## MnCo5 in No. 123, (1 0 1) slab, 9.5-Å-thick slab
r²SCAN results
remark: doubtful: it includes the strain energy of another functional's geometry
specific surface energy: 2.58 J m⁻²

## Hf3SnSe6Te2 in Cm, sheet, 1 layer
r²SCAN+D3(BJ) results
electronic DOS in a window of about ±0.2 eV centered on the Fermi energy: 0.129 states/eV per atom